According to HSE, Mg-substituted m-phase Hf0.5Zr0.5O2 (P21/c) with a Mg cation fraction of 6.25% and a compensating O-vacancy fraction of 3.12% (fully relaxed, single Hf15Zr15Mg2O62 SQS) (remark: not checked against measurements) has a smallest pseudocubic lattice constant of 5.140 Å, an intermediate pseudocubic lattice parameter of 5.161 Å and a longest cell edge in the pseudocubic setting of 5.301 Å.
At the GGA-PBEsol level, wurtzite Zn0.67Mg0.33O:Ti with 2.08% cation-site substitution and 2.08% of cation sites vacant for charge compensation (unstressed single-domain crystal, disorder represented by a single Zn30Mg16TiO48 quasirandom cell) (remark: not checked against measurements) shows a piezoelectric stress coefficient e33 of 1.40 C/m², a piezoelectric stress coefficient e31 of -0.57 C/m², a piezoelectric stress coefficient e15 of -0.42 C/m² and a substrate-clamped piezoelectric coefficient (e31,f) of -1.38 C/m².
At the GGA-PBEsol level, indium-doped tetragonal Hf0.5Zr0.5O2 (space group P42/nmc) with In on 12.5% of its cation sites and compensating vacancies on 3.12% of its O sites (fully relaxed, single Hf14Zr14In4O62 SQS) (remark: the same calculation in r2SCAN+rVV10 missed its lab check) shows a relative energy with respect to the ferroelectric Pca2_1 phase of 8.4 meV per formula unit.
At the transition-state theory on ωB97M-V//PBE0-D3(BJ) level, the gas-phase reaction GaH2(SiH3) → GaH + SiH4 (remark: not checked against measurements) shows a log10 of the high-pressure-limit unimolecular rate constant k∞ in s⁻¹ at 200 °C of -4.8, a log10 of the high-pressure-limit unimolecular rate constant k∞ in s⁻¹ at 300 °C of -1.8 and a log10 of the high-pressure-limit unimolecular rate constant k∞ in s⁻¹ at 400 °C of 0.3.
According to r²SCAN, an In atom (bonded to 6 O; 3.91 Å from the defect) at interstitial H (charge -1; as H on metal; nearest metals In at 1.8 Å, Ga at 2.6 Å, Zn at 2.7 Å, Zn at 2.7 Å and In at 2.7 Å) in amorphous InGaZnO_x (In/Ga/Zn molar ratio 2/1/1) (remark: such values missed their lab check, which had only other elements; a learned potential made the glass; usually not the lowest form at this charge; includes a lasting rearrangement of the glass) has a QCC C_Q for In-115 of -170 MHz and a quadrupolar asymmetry parameter η_Q of 0.22.
According to HSE, B on Si's site next to a vacancy of N in beta-Si3N4 (P63/m) (charge -1, spin 1/2, on the N site with 3 Si at a mean 1.73 Å, about Cs symmetry, nucleus: Si with 3 N at 1.81 to 1.83 Å, with the most spin, mean of 2 alike) (remark: this charge is never the stable one; the isotropic part lacks core polarization) has a ²⁹Si Fermi contact term of -970 MHz and a ²⁹Si anisotropic hyperfine parameter b (with A∥ = a + 2b) of -29.0 MHz.
At the CCSD(T)//ωB97X-D3(BJ) level, gas-phase NH2⁺ formation via e⁻ + NiI(NH2) → NiI + NH2⁺ + 2e⁻ (remark: not checked against measurements) shows a thermodynamic energy threshold E_thr at 0 K of 14.07 eV.
At the a mean-field microkinetic model on rev-vdW-DF2 (worse than guessing on published processes) level, Mo(110) surface under thermal ALD of Mo with MoO2I2 and 1,3-cyclohexadiene supplied in turn (doses: 10 Pa for 2 s then 100 Pa for 10 s, with 5 s purges, chd: 1,3-cyclohexadiene) (remark: this model missed its lab check; saturation is unsure, as dense layers rebuild the surface; no growth of Mo, with solid MoO2 favoured; that may be false, as this functional puts deposition too far uphill) shows a net Mo deposition per ALD cycle at 400 °C of 0.00 atoms/nm².
According to GGA-PBEsol, the band of the O-H stretch of hydrogen-bonded OH bonded to two Al (2 modes per cell) at the reacting site before the step O-H* + HfCl4 → O-HfCl3* + HCl on hydroxylated α-Al2O3(0001) (15.3 bridging OH/nm²) (lateral cell size 1.4 nm²) (remark: not checked against measurements) has an infrared intensity I_⊥ (per cell, field perpendicular to the surface plane) of 0.4 km/mol.
According to HSE06-D3//r2SCAN+rVV10, adsorbed HfCl4 on clean GaN(10-10) (undissociated, 1.01 molecules/nm²) (remark: not checked against measurements) has a binding energy to the surface (negative if bound) of -4.37 eV.
At the HSE level, a Si atom (bonded to 2 O at 1.58 Å and 1 Si at 2.29 Å; 0.0 Å from the defect's centre; 1.0 Å into the amorphous SiO2 from the interface) at a Si dangling bond (backed by two O and one Si) (charge +1; 1.0 Å into the amorphous SiO2 from the interface) in a stack of SiO2 on Si(110) (remark: one small model of the interface) shows a q_IAO(Si) in the ground state of 1.40 e.
At the r2SCAN on r2SCAN+rVV10 geometries level, a slab model of the monoclinic Hf0.5Zr0.5O2 (-101) surface (P21/c, free-standing, 8 cation layers) (4 H2O adsorbed on each side of the slab per 35 Å² cell, alternating Hf and Zr cation planes) (remark: not checked against measurements) shows an energy measured from the monoclinic (P21/c) bulk and a reservoir of free H2O at 0 K of -169.3 meV per cation.